Compound  Symmetry  Theory  Remark  ΔHf [eV/atom]
Cs2NaAsCl6  Fm-3m  PBEsol  -  -1.55
ordered PbGe₀.₅Sn₀.₅  Pmm2  r²SCAN  -  0.17
SrCaRu2Ge2  P4mm  LAK  -  -0.54
RbSr₂TaO₅  Immm  BLYP  doubtful: it includes the strain energy of another functional's geometry  -2.89